formula  system  method  remark  EA [eV]
PtS₄Se₂Sn₂  two-dimensional structure, -0.8% biaxial strain in its plane  r2SCAN  -  4.82
Sb₂Se₂Te  two-dimensional structure, +1.6% biaxial strain in its plane  HSE06@PBE  doubtful  4.74